Simulation summary

Calculations on the (P_Si–C_Si) defect complex in 4H-SiC (4H polytype, charge 0, spin 1/2, on the quasi-cubic site of Si and the quasi-cubic site of Si, about C1 symmetry, nucleus: Si with 4 C at 1.88 to 1.93 Å, 3.03 Å from the atom with the most spin) with HSE06 (remark: this charge is never the stable one; the isotropic part lacks core polarization) yield a ²⁹Si principal hyperfine coupling constant (smallest in magnitude) of -20.6 MHz, a ²⁹Si principal hyperfine coupling constant (intermediate in magnitude) of -21.4 MHz and a silicon-29 hyperfine interaction along the principal axis of strongest coupling of -25.9 MHz.